Computed values

Compound & Case & Functional & Remark & Result \\
\hline
tetragonal (P42/nmc) Hf0.5Zr0.5O2 with Se on 3.12% of the anion sites & zero stress, one Hf$_{16}$Zr$_{16}$O$_{62}$Se$_2$ special quasirandom structure (SQS) & LDA & the same calculation in r2SCAN+rVV10 missed its lab check; the tetragonal cell is distorted, and is tetragonal only on average; functionals disagree widely & mean static permittivity (at fixed strain) 31.3; lowest principal static permittivity (at fixed strain) 20.8; middle principal static permittivity (at fixed strain) 35.4; highest principal static permittivity (at fixed strain) 37.7 \\
a-SiO$_2$ (4.1 OH/nm²) & band of the Si-O stretch of OH bonded to Si (mixed with the motion of the slab's own bonds; the higher in wavenumber of 2 such; 2 modes per cell) at the reacting site after the step O-H* + Hf(NEtMe)4 → O-Hf(NEtMe)3* + HNEtMe, computational cell 1.5 nm² in area & rev-vdW-DF2 & one small patch, and a learned potential made the glass; the product may have lower forms & mean length of the stretching bonds 1.620 Å \\
lutetium vacancy at the aluminum-terminated (111) face of Al$_2$Lu in the C15 structure & ideal bulk truncation, energetically most favorable termination & GGA-PBEsol & not checked against measurements & effective formation energy (against the bulk, stoichiometric crystal at 300 °C) 2.59 eV \\
m-ZrO$_2$ (111) slab in vacuum (P21/c, 5 cation layers) & after replacement of 4 O with 4 NH per 49 Å² on each of the two surfaces & r²SCAN+rVV10 & the same calculation in HSE06 missed its lab check; sensitive to the arrangement of H; the k-mesh can miss a band edge & ionisation energy (from the bulk band edge, mean of both faces) 5.60 eV \\